Simulation summary

Ru3CuGa4 (R-3m) was studied in DFT-PBEsol, where its calculated E_gap equals 0.00 eV.
Br4GaHg (No. 2) (+1.5% biaxial strain in the (001) plane) was studied in r²SCAN+D3(BJ), where its volume equals 31.9 Å3/atom.